DFT results

formula	space group	functional	remark	highest Γ-point phonon frequency [cm-1]
In3Al2N2As3	R3m	SevenNet-l3i5 (machine-learned potential)	without LO-TO splitting	600